| crystal | space group | case | theory | ¹⁷O quadrupolar coupling constant CQ [MHz] | atomic spin population (Voronoi partitioning) [electrons] |
|---|---|---|---|---|---|
| monoclinic hafnium(IV) oxide | P2₁/c | Nb_Hf, charge 0, spin 1/2, about C1 symmetry, nucleus: O with 1 Nb at 2.16 Å and 3 Hf at 2.16 to 2.26 Å, 2.16 Å from the atom with the most spin | r2SCAN on HSE06 geometries | -1.02 | 0.032 |